{"formula": "Fr2Cs3NaH6", "sg": "Cm", "xc": "HSE", "E_f [eV per atom]": -0.11}
{"formula": "monoclinic BaAgI2Br", "sg": "No. 5", "xc": "WC", "remark": "doubtful: it relaxed to a cell whose proportions differ from the given one's by over 8%", "E_f [eV per atom]": -1.38}
{"formula": "hexagonal Ti2NbCu6", "sg": "No. 191", "xc": "MS2", "E_f [eV per atom]": -0.10}
{"formula": "monoclinic Zr2SSe3", "sg": "No. 12", "xc": "r²SCAN+rVV10", "E_f [eV per atom]": -1.65}